Calculated properties

r2SCAN meta-GGA gives a (100)-oriented La32RuBi15Sb15Te surface (Pm-3m) (remark: on the La8RuBi6Sb side of (100), next to La and Ru) an energy of N2's fragments side by side in r2SCAN of -2.16 eV.
r2SCAN meta-GGA predicts that a (101)-oriented Hf2Ni2Sn surface (P42/mnm) (remark: on (101), next to Hf, Ni and Sn) has an energy of N2's fragments side by side in r2SCAN of -2.79 eV.
r2SCAN meta-GGA gives a (101)-oriented CaRuAl surface (Imma) (remark: on (101), next to Al, Ca and Ru) an energy of N2's fragments side by side in r2SCAN of -1.94 eV.
r2SCAN meta-GGA predicts that a (101)-oriented pentavanadium octasulfide surface (P2/m) (remark: on the first side of (101), next to S and V) has an energy of N2's fragments side by side in r2SCAN of 1.11 eV.
r2SCAN meta-GGA predicts that the (113) surface of TiRu2OsAl2 (P4/mmm) (remark: on (113), next to Al, Os, Ru and Ti) has an energy of N2's fragments side by side in r2SCAN of -2.12 eV.